First-principles data

Calculations on a pair of neutral Ta and Tl atoms in vacuum (lowest-energy state found, with respect to the isolated atoms) with scalar-relativistic Hartree-Fock (remark: not checked against measurements) yield a potential energy of interaction with the atoms 0.45 Å apart of 7795.8 eV, a potential energy of interaction with the atoms 0.5 Å apart of 5450.1 eV, a potential energy of interaction with the atoms 0.6 Å apart of 2788.8 eV, a potential energy of interaction with the atoms 0.7 Å apart of 1546.2 eV, a potential energy of interaction with the atoms 0.8 Å apart of 897.7 eV and a potential energy of interaction with the atoms 0.9 Å apart of 540.3 eV.
Calculations on a pair of neutral Y and Nb atoms in vacuum (lowest-energy state found, with respect to the isolated atoms) with scalar-relativistic Hartree-Fock (remark: not checked against measurements) yield a potential energy of interaction with the atoms 0.8 Å apart of 499.3 eV, a potential energy of interaction with the atoms 0.9 Å apart of 317.9 eV, a potential energy of interaction with the atoms 1 Å apart of 204.6 eV, a potential energy of interaction with the atoms 1.1 Å apart of 131.8 eV, a potential energy of interaction with the atoms 1.2 Å apart of 85.92 eV and a potential energy of interaction with the atoms 1.3 Å apart of 56.25 eV.
Calculations on a pair of neutral Fe and W atoms in vacuum (lowest-energy state found, with respect to the isolated atoms) with scalar-relativistic CCSD(T) (remark: not checked against measurements) yield a potential energy of interaction with the atoms 0.9 Å apart of 213.8 eV.
Calculations on an isolated pair of neutral Ag and W atoms (lowest electronic state found, relative to the separate atoms) with scalar-relativistic LDA (remark: not checked against measurements; lacks spin-orbit coupling, which matters here) yield a potential energy of interaction with the atoms 1.1 Å apart of 152.8 eV, a potential energy of interaction with the atoms 1.2 Å apart of 96.07 eV, a potential energy of interaction with the atoms 1.3 Å apart of 60.71 eV, a potential energy of interaction with the atoms 1.4 Å apart of 38.45 eV, a potential energy of interaction with the atoms 1.5 Å apart of 24.01 eV and a potential energy of interaction with the atoms 1.6 Å apart of 14.60 eV.
Calculations on a pair of neutral Se and Ag atoms in vacuum (lowest-energy state found, with respect to the isolated atoms) with scalar-relativistic r2SCAN (remark: not checked against measurements) yield a potential energy of interaction with the atoms 1.3 Å apart of 42.60 eV, a potential energy of interaction with the atoms 1.4 Å apart of 26.41 eV, a potential energy of interaction with the atoms 1.5 Å apart of 16.01 eV, a potential energy of interaction with the atoms 1.6 Å apart of 9.247 eV, a potential energy of interaction with the atoms 1.8 Å apart of 1.971 eV and a potential energy of interaction with the atoms 2 Å apart of -1.007 eV.
Calculations on a pair of neutral N and Pt atoms in vacuum (lowest-energy state found, with respect to the isolated atoms) with scalar-relativistic MP2 (remark: not checked against measurements) yield a potential energy of interaction with the atoms 0.2 Å apart of 8549.6 eV, a potential energy of interaction with the atoms 0.25 Å apart of 5270.7 eV, a potential energy of interaction with the atoms 0.3 Å apart of 3436.2 eV, a potential energy of interaction with the atoms 0.35 Å apart of 2303.2 eV, a potential energy of interaction with the atoms 0.4 Å apart of 1594.9 eV and a potential energy of interaction with the atoms 0.45 Å apart of 1139.4 eV.
With scalar-relativistic r2SCAN, we obtain for an isolated pair of neutral B and K atoms (lowest electronic state found, relative to the separate atoms) (remark: not checked against measurements) a potential energy of interaction with the atoms 1.3 Å apart of 8.272 eV, a potential energy of interaction with the atoms 1.4 Å apart of 5.772 eV, a potential energy of interaction with the atoms 1.5 Å apart of 4.035 eV, a potential energy of interaction with the atoms 1.6 Å apart of 2.757 eV, a potential energy of interaction with the atoms 1.8 Å apart of 1.009 eV and a potential energy of interaction with the atoms 2 Å apart of -0.053 eV.
With scalar-relativistic PBE0, we obtain for a pair of neutral Ar and Br atoms in vacuum (lowest-energy state found, with respect to the isolated atoms) (remark: not checked against measurements) a potential energy of interaction with the atoms 0.5 Å apart of 1213.5 eV, a potential energy of interaction with the atoms 0.6 Å apart of 681.3 eV, a potential energy of interaction with the atoms 0.7 Å apart of 420.2 eV, a potential energy of interaction with the atoms 0.8 Å apart of 275.6 eV, a potential energy of interaction with the atoms 0.9 Å apart of 185.0 eV and a potential energy of interaction with the atoms 1 Å apart of 124.3 eV.
Calculations on a pair of neutral In and Sn atoms in vacuum (lowest-energy state found, with respect to the isolated atoms) with scalar-relativistic PBE0 (remark: not checked against measurements) yield a potential energy of interaction with the atoms 0.35 Å apart of 9164.9 eV, a potential energy of interaction with the atoms 0.4 Å apart of 6362.9 eV, a potential energy of interaction with the atoms 0.45 Å apart of 4623.2 eV, a potential energy of interaction with the atoms 0.5 Å apart of 3445.2 eV, a potential energy of interaction with the atoms 0.6 Å apart of 1959.6 eV and a potential energy of interaction with the atoms 0.7 Å apart of 1133.3 eV.
Calculations on a pair of neutral Nb and Ta atoms in vacuum (lowest-energy state found, with respect to the isolated atoms) with scalar-relativistic LDA (remark: not checked against measurements) yield a potential energy of interaction with the atoms 0.8 Å apart of 588.9 eV, a potential energy of interaction with the atoms 0.9 Å apart of 348.4 eV and a potential energy of interaction with the atoms 1 Å apart of 206.8 eV.
With scalar-relativistic ωB97M-V, we obtain for a single gas-phase pair of neutral Sb atoms (lowest-energy state found, with respect to the isolated atoms) (remark: not checked against measurements) a potential energy of interaction with the atoms 1.4 Å apart of 54.14 eV, a potential energy of interaction with the atoms 1.5 Å apart of 35.61 eV, a potential energy of interaction with the atoms 1.6 Å apart of 22.99 eV, a potential energy of interaction with the atoms 1.8 Å apart of 8.221 eV, a potential energy of interaction with the atoms 2 Å apart of 1.263 eV and a potential energy of interaction with the atoms 2.2 Å apart of -1.661 eV.
With scalar-relativistic CCSD(T), we obtain for an isolated pair of neutral H and Y atoms (lowest electronic state found, relative to the separate atoms) (remark: not checked against measurements) a potential energy of interaction with the atoms 0.25 Å apart of 516.1 eV, a potential energy of interaction with the atoms 0.3 Å apart of 355.7 eV, a potential energy of interaction with the atoms 0.35 Å apart of 257.9 eV, a potential energy of interaction with the atoms 0.4 Å apart of 192.3 eV, a potential energy of interaction with the atoms 0.45 Å apart of 145.1 eV and a potential energy of interaction with the atoms 0.5 Å apart of 110.3 eV.